{"formula": "gaseous 1-C4F8", "case": "name: octafluoro-1-butene", "xc": "ωB97M-V//ωB97X-D3(BJ)", "E(cation, optimized) − E(cation, neutral geometry) [eV]": -0.57}
{"formula": "reaction AlH(Cp)* → AlH* + (Cp)* on Al-terminated θ-CuAl2(001)", "xc": "harmonic transition-state theory on optB88-vdW//rev-vdW-DF2", "remark": "the same calculation in rev-vdW-DF2 missed its lab check on barriers", "log10 of the forward rate coefficient in s⁻¹ at 200 °C": 9.4, "log10 of the forward rate coefficient in s⁻¹ at 300 °C": 9.9, "log10 of the forward rate coefficient in s⁻¹ at 400 °C": 10.3, "log10 of the reverse reaction rate per site in s⁻¹ at unit coverages and 300 °C": 8.6}
{"formula": "aluminium nitride", "sg": "P6_3mc", "case": "ordered alloy with Y substituting for 1 of 4 Al atoms, wurtzite phase, neutral Al3YN4 cell with P3m1 symmetry, Y ordered in complete (0001) layers, under uniaxial tensile stress along [0001]", "xc": "r2SCAN", "ε_trans (⊥ load, ⊥ [2-1-10]) at ε_axial = +15% [%]": -1.9, "ε_trans (⊥ load, ⊥ [2-1-10]) at ε_axial = +16.2% [%]": -1.9, "ε_trans (⊥ load, ⊥ [2-1-10]) at ε_axial = +17.5% [%]": -1.6}
{"formula": "hydroxylated monoclinic ZrO2(-111) surface (4.5 bridging OH/nm²)", "case": "F atom (bonded to C; one of 6 alike) of intact adsorbed hexafluoroacetylacetone (enol), coverage 0.75 × 10¹⁴ cm⁻²", "xc": "r2SCAN+rVV10", "remark": "at best metastable, as a reacted form is lower; a bond of the surface opens", "fluorine–carbon bond length [Å]": 1.34, "height along the surface normal, measured from the adsorbate-free slab's topmost heavy atom [Å]": 2.9}
{"formula": "interstitial B at the coincidence interface of tetragonal MoSi2(110) with two sheets of graphene", "case": "one solute atom per 0.71 nm², matched at 4:13 surface cells, rotated by 13.9°, graphene strained by 2.1% and 1.8%", "xc": "rev-vdW-DF2", "remark": "not checked against measurements; an idealized interface, with no sites tried inside the graphene", "minimum segregation energy over all sites, referenced to an interstitial site in bulk MoSi2 (negative = attractive) [eV]": -1.79}
{"formula": "Ti(NH2)Cl2* → Ti(NH2)Cl* + Cl* on N/Ti-terminated TiN(100)", "xc": "harmonic transition-state theory on optB88-vdW//rev-vdW-DF2", "remark": "the same calculation in rev-vdW-DF2 missed its lab check on barriers", "log10 of the forward rate coefficient in s⁻¹ at 200 °C": 3.9, "log10 of the forward rate coefficient in s⁻¹ at 300 °C": 5.4, "log10 of the forward rate coefficient in s⁻¹ at 400 °C": 6.5, "log10 of the reverse reaction rate per site in s⁻¹ at unit coverages and 300 °C": 10.6}
{"formula": "anatase-phase TiO2 with 1 Be substituted for Ti and 1 O atom removed in a cell of 8 formula units", "case": "lowest-energy config. found, stress = 0, SG P1, ideal anatase axes, a ≤ b, single domain, const. strain, T = 0 K", "xc": "PBEsol", "remark": "the same calculation in r2SCAN+rVV10 missed its lab check", "directionally averaged static relative permittivity εr": 27.6, "a-axis static dielectric constant": 30.7, "εb(0)": 32.1, "static dielectric constant along c": 20.1}
{"formula": "H-transfer step from adsorbed CH3NCH2 to the Rh(111) surface, CH3NCH2* → CH3NCH* + H*", "xc": "optB88-vdW//rev-vdW-DF2", "remark": "the same calculation in rev-vdW-DF2 missed its lab check", "intrinsic activation energy of the surface step, from the adsorbed reactant [eV]": 0.51, "apparent activation barrier, referenced to the gas-phase reactant [eV]": -1.22}
{"formula": "reaction SiOI2(g) → SiI2(g) + O(g)", "xc": "CCSD(T)//ωB97X-D3(BJ)", "remark": "not checked against measurements", "D_0 [eV]": 5.50}
{"formula": "bare Ru(0001) surface", "case": "reaction AlEt3 → AlEt2* + Et* (AlEt3 = triethylaluminium) at a full inhibitor layer of (dimethylamino)trimethylsilane (bound by SiMe3(NMe2) → SiC5H14N* + ½ H2; 1.9 per nm²), 1.57 nm² periodic slab, gas held at 10 Pa", "xc": "transition-state theory on rev-vdW-DF2//r2SCAN+rVV10", "remark": "not checked against measurements; from a constrained structure, not a true saddle; the inhibitors move aside, over an unknown barrier; the product can fall back, so it assumes a further step that takes 1 s; the top may be a constrained point on the way into the layer; with estimated vibrations", "log10 of net reaction events per site per second at 150 °C, disregarding competing reactions": -4.8, "log10 of net reaction events per site per second at 250 °C, disregarding competing reactions": -4.9, "log10 of net reaction events per site per second at 350 °C, disregarding competing reactions": -6.5}
{"formula": "a 6-atom Sb cluster on Si(111), with one H on each top Si atom", "case": "unreacted with the surface", "xc": "rev-vdW-DF2", "remark": "the same calculation in r2SCAN+rVV10 missed its lab check; rests on an intact structure that is metastable against reacting with the surface; the flat form isn't level", "energy of the heaped or upright form less the flat-lying form [eV]": -1.74}
{"formula": "4H-SiC", "sg": "P63mc", "case": "F on C's site next to a vacancy of Si, on the hexagonal site of Si and the quasi-cubic site of C, net spin 1 μB at charge -2 and 0 μB at charge -3, in a metastable form at charge -3", "xc": "HISS", "remark": "this method missed its lab check", "(-2/-3) defect level above the top of the valence band [eV]": 3.27, "(-2/-3) defect level below the bottom of the conduction band [eV]": 0.41}